Simulation summary

An In atom (neighbours O at 2.05, 2.06, 2.06 and 2.11 Å; nearest metal Zn at 3.15 Å; 3.94 Å from the defect) at an O vacancy with one H 2.5 Å away (charge 0; as H on metal; the missing O was bonded to 1 In, 1 Ga and 1 Zn; the metals nearest to the vacant site are In at 2.0 Å, Zn at 2.2 Å, In at 2.6 Å, Ga at 3.1 Å and Zn at 3.1 Å) in amorphous InGaZnO4 of low density (5.24 g/cm³) was studied in LAK on r2SCAN geometries (remark: a learned potential made the glass; this form is never the stable one in HSE06), where its net s spin on the atom (in its PAW sphere) equals 0.001 electrons, its net p spin on the atom (in its PAW sphere) equals -0.001 electrons and its net d spin on the atom (in its PAW sphere) equals 0.000 electrons.